Computed values

wurtzite GaN [P63mc], P on N's site next to a vacancy of N, net spin 1 μB at charge 0 and 0 μB at charge -1 by DD-r²SCAN (remark: such barriers missed their lab check, and real ones can be far lower) → classical thermal barrier for electron capture from the 1D configuration-coordinate model, starting charge state 0 0.01 eV, non-radiative electron-capture barrier by Marcus theory, starting from charge state 0 0.01 eV, Marcus hole-capture barrier, q = -1 1.96 eV
InGaZnO₄ (IGZO) [P2/m, No. 10], zinc-on-gallium antisite adjacent to a gallium monovacancy (ZnGa–VGa), ordered cations, spin moment of 0 μB in the -2 charge state and 1 μB in the -3 charge state, with the -2 state in a metastable geometry by DD-r²SCAN (remark: one charge is never the lowest (negative U); may be a broken-symmetry spin state; the pair isn't bound at some charges; the carrier's state changes on the way, so the curve is extrapolated; the carrier changes its orbital on the way; from an extrapolated curve; such barriers missed their lab check, and real ones can be far lower) → classical thermal barrier for electron capture from the 1D configuration-coordinate model, starting charge state -2 0.06 eV
Si (silicon), substitutional antimony impurity adjacent to a substitutional tellurium impurity (SbSi–TeSi), net magnetization 1 μB (q = +2), 0 μB (q = +1) by HSE06 (remark: it has rearranged away from the named sites; the pair isn't bound at some charges; one vibration describes it poorly; such barriers missed their lab check, and real ones can be far lower) → height of the crossing point above the initial-state minimum in the configuration coordinate diagram, hole capture at q = +1 0.09 eV, Marcus hole-capture barrier, q = +1 0.02 eV
β-gallia [C2/m, No. 12], beryllium at the gallium position adjacent to an oxygen monovacancy (BeGa–VO), 6 O around the Ga site (mean 2.00 Å) and 3 Ga around the O site (mean 1.87 Å), M = 1 μ_B for charge 0, 0 μ_B for charge -1, charge 0 in its metastable form by DD-r²SCAN (remark: one charge is never the lowest (negative U); such barriers missed their lab check, and real ones can be far lower) → classical thermal barrier for electron capture from the 1D configuration-coordinate model, starting charge state 0 0.13 eV, non-radiative electron-capture barrier by Marcus theory, starting from charge state 0 0.15 eV
zinc-blende ZnS [F-43m], Ti on Zn's site, net spin 0 μB at charge +2 and 1 μB at charge +1 by HISS (remark: such barriers missed their lab check, and real ones can be far lower) → height of the crossing point above the initial-state minimum in the configuration coordinate diagram, hole capture at q = +1 0.00 eV, Marcus hole-capture barrier, q = +1 0.01 eV
wurtzite ZnO [P63mc], N on O's site next to a vacancy of Zn, net spin 1 μB at charge +2 and 2 μB at charge +1 by r2SCAN (remark: one charge is never the lowest (negative U); the same atoms are lower as another defect; it has rearranged away from the named sites; the carrier changes its orbital on the way; one vibration describes it poorly; from an extrapolated curve; such barriers missed their lab check, and real ones can be far lower) → classical thermal barrier for electron capture from the 1D configuration-coordinate model, starting charge state +2 1.36 eV, non-radiative electron-capture barrier by Marcus theory, starting from charge state +2 0.18 eV, height of the crossing point above the initial-state minimum in the configuration coordinate diagram, hole capture at q = +1 0.75 eV, Marcus hole-capture barrier, q = +1 0.34 eV
alpha-aluminium oxide, hafnium at the aluminum position adjacent to an interstitial hydrogen atom (Hf_Al–Hᵢ), net magnetization 1 μB (q = +1), 0 μB (q = 0) by HISS (remark: one charge is never the lowest (negative U); such barriers missed their lab check, and real ones can be far lower) → classical thermal barrier for electron capture from the 1D configuration-coordinate model, starting charge state +1 2.21 eV, non-radiative electron-capture barrier by Marcus theory, starting from charge state +1 1.92 eV, height of the crossing point above the initial-state minimum in the configuration coordinate diagram, hole capture at q = 0 0.57 eV, Marcus hole-capture barrier, q = 0 0.46 eV
o-hafnium dioxide [Pca2₁, No. 29], carbon at the oxygen position (CO), 4-fold Hf-coordinated O site, mean distance 2.18 Å, total magnetic moment 1 μB for q = +5 and 0 μB for q = +4 by HISS (remark: it has rearranged away from the named sites; one charge is never the lowest (negative U); an unsure charge correction; a lower structure may be missing; such barriers missed their lab check, and real ones can be far lower) → classical thermal barrier for electron capture from the 1D configuration-coordinate model, starting charge state +5 1.87 eV, non-radiative electron-capture barrier by Marcus theory, starting from charge state +5 1.33 eV, height of the crossing point above the initial-state minimum in the configuration coordinate diagram, hole capture at q = +4 0.04 eV, Marcus hole-capture barrier, q = +4 0.02 eV
AlN (aluminum nitride), magnesium at the aluminum position adjacent to an aluminum monovacancy (MgAl–VAl), total magnetic moment 2 μB for q = +2 and 1 μB for q = +1, metastable configuration at q = +1 by HSE06 (remark: the same atoms are lower as another defect; one charge is never the lowest (negative U); from an extrapolated curve; such barriers missed their lab check, and real ones can be far lower) → height of the crossing point above the initial-state minimum in the configuration coordinate diagram, hole capture at q = +1 0.00 eV, Marcus hole-capture barrier, q = +1 0.00 eV
cubic diamond (carbon), substitutional aluminum impurity adjacent to an interstitial hydrogen atom (Al_C–Hᵢ), net magnetization 1 μB (q = -1), 0 μB (q = -2) by DD-r²SCAN (remark: the pair isn't bound at some charges; such barriers missed their lab check, and real ones can be far lower) → classical thermal barrier for electron capture from the 1D configuration-coordinate model, starting charge state -1 0.06 eV, non-radiative electron-capture barrier by Marcus theory, starting from charge state -1 0.09 eV
antiferrodistortive strontium titanium oxide, cobalt at the titanium position (CoTi), net magnetization 2 μB (q = +1), 1 μB (q = 0) by HISS (remark: the same atoms are lower as another defect; the spin is unsure; depends on the cell's size; may include a distortion of the host itself; from an extrapolated curve; such barriers missed their lab check, and real ones can be far lower) → classical thermal barrier for electron capture from the 1D configuration-coordinate model, starting charge state +1 2.18 eV
anatase titania, copper at the titanium position (CuTi), net magnetization 2 μB (q = -1), 1 μB (q = -2) by r2SCAN (remark: the carrier changes its orbital on the way; from an extrapolated curve; such barriers missed their lab check, and real ones can be far lower) → classical thermal barrier for electron capture from the 1D configuration-coordinate model, starting charge state -1 0.01 eV
bixbyite In2O3 [Ia-3], interstitial N, net spin 1 μB at charge +2 and 2 μB at charge +1 by DD-r²SCAN (remark: one vibration describes it poorly; the host also self-traps holes; from an extrapolated curve; such barriers missed their lab check, and real ones can be far lower) → height of the crossing point above the initial-state minimum in the configuration coordinate diagram, hole capture at q = +1 0.10 eV, Marcus hole-capture barrier, q = +1 0.05 eV
GaP (gallium(III) phosphide), interstitial phosphorus (Pᵢ), total magnetic moment 0 μB for q = +1 and 1 μB for q = 0, metastable configuration at q = 0 by HSE06 (remark: the carrier changes its orbital on the way; from an extrapolated curve; such barriers missed their lab check, and real ones can be far lower) → height of the crossing point above the initial-state minimum in the configuration coordinate diagram, hole capture at q = 0 1.30 eV
4H-silicon carbide, magnesium at the silicon position adjacent to a silicon-on-carbon antisite (MgSi–SiC), at the hexagonal Si site and the quasi-cubic C site, total magnetic moment 1 μB (charge +1) and 0 μB (charge 0), metastable state of charge 0 by HSE06 (remark: it has rearranged away from the named sites; one charge is never the lowest (negative U); such barriers missed their lab check, and real ones can be far lower) → classical thermal barrier for electron capture from the 1D configuration-coordinate model, starting charge state +1 1.44 eV, non-radiative electron-capture barrier by Marcus theory, starting from charge state +1 1.04 eV, height of the crossing point above the initial-state minimum in the configuration coordinate diagram, hole capture at q = 0 0.14 eV, Marcus hole-capture barrier, q = 0 0.02 eV
cubic yttrium(III) oxide [Ia3̄, No. 206], zirconium at the yttrium position (ZrY), Y site in a shell of 6 O, mean radius 2.28 Å, charge states 0 and -1 with net moments of 1 μB and 0 μB respectively, the 0 state being metastable by HISS (remark: such barriers missed their lab check, and real ones can be far lower) → classical thermal barrier for electron capture from the 1D configuration-coordinate model, starting charge state 0 0.11 eV, non-radiative electron-capture barrier by Marcus theory, starting from charge state 0 0.11 eV
MgO (magnesia), interstitial oxygen (Oᵢ), net magnetization 0 μB (q = 0), 1 μB (q = -1) by HISS (remark: a lower electronic state was found; one charge is never the lowest (negative U); such barriers missed their lab check, and real ones can be far lower) → classical thermal barrier for electron capture from the 1D configuration-coordinate model, starting charge state 0 0.38 eV, height of the crossing point above the initial-state minimum in the configuration coordinate diagram, hole capture at q = -1 0.87 eV
hexagonal lanthanum(III) oxide, germanium at the lanthanum position (GeLa), net magnetization 1 μB (q = -2), 0 μB (q = -3) by DD-r²SCAN (remark: one charge is never the lowest (negative U); it has rearranged away from the named sites; such barriers missed their lab check, and real ones can be far lower) → classical thermal barrier for electron capture from the 1D configuration-coordinate model, starting charge state -2 0.03 eV, non-radiative electron-capture barrier by Marcus theory, starting from charge state -2 0.04 eV
monoclinic ZrO2 [P21/c], Ba on Zr's site, net spin 2 μB at charge +2 and 1 μB at charge +1 by HISS (remark: the same atoms are lower as another defect; from an extrapolated curve; such barriers missed their lab check, and real ones can be far lower) → classical thermal barrier for electron capture from the 1D configuration-coordinate model, starting charge state +2 1.88 eV, non-radiative electron-capture barrier by Marcus theory, starting from charge state +2 2.19 eV
CdTe (cadmium telluride), osmium at the cadmium position (OsCd), net magnetization 1 μB (q = +1), 2 μB (q = 0) by HSE06 (remark: the spin is unsure; from an extrapolated curve; such barriers missed their lab check, and real ones can be far lower) → classical thermal barrier for electron capture from the 1D configuration-coordinate model, starting charge state +1 0.15 eV, height of the crossing point above the initial-state minimum in the configuration coordinate diagram, hole capture at q = 0 0.58 eV
Cu₂O (dicopper oxide) [Pn3̄m, No. 224], nitrogen at the oxygen position (NO), net magnetization 2 μB (q = +1), 1 μB (q = 0) by HSE06 (remark: such barriers missed their lab check, and real ones can be far lower) → height of the crossing point above the initial-state minimum in the configuration coordinate diagram, hole capture at q = 0 0.01 eV, Marcus hole-capture barrier, q = 0 0.01 eV
rhombohedral perovskite lanthanum aluminum oxide, scandium at the aluminum position (ScAl), net magnetization 1 μB (q = +1), 0 μB (q = 0) by HISS (remark: from an extrapolated curve; such barriers missed their lab check, and real ones can be far lower) → height of the crossing point above the initial-state minimum in the configuration coordinate diagram, hole capture at q = 0 0.12 eV, Marcus hole-capture barrier, q = 0 0.14 eV
GaAs (gallium(III) arsenide), chlorine at the arsenic position (ClAs), net magnetization 1 μB (q = +1), 0 μB (q = 0) by HSE06 (remark: one charge is never the lowest (negative U); one vibration describes it poorly; such barriers missed their lab check, and real ones can be far lower) → classical thermal barrier for electron capture from the 1D configuration-coordinate model, starting charge state +1 0.20 eV
sinoite (disilicon dinitride oxide), fluorine at the oxygen position (FO), total magnetic moment 1 μB for q = 0 and 0 μB for q = -1, metastable configuration at q = 0 by DD-r²SCAN (remark: one charge is never the lowest (negative U); it has rearranged away from the named sites; one vibration describes it poorly; from an extrapolated curve; such barriers missed their lab check, and real ones can be far lower) → height of the crossing point above the initial-state minimum in the configuration coordinate diagram, hole capture at q = -1 0.96 eV
quartz (silicon dioxide) [P3₂21, No. 154], carbon at the silicon position adjacent to an oxygen monovacancy (CSi–VO), total magnetic moment 0 μB for q = 0 and 1 μB for q = -1, metastable configuration at q = 0 by HSE06 (remark: it has rearranged away from the named sites; such barriers missed their lab check, and real ones can be far lower) → classical thermal barrier for electron capture from the 1D configuration-coordinate model, starting charge state 0 0.15 eV, non-radiative electron-capture barrier by Marcus theory, starting from charge state 0 0.15 eV, Marcus hole-capture barrier, q = -1 1.97 eV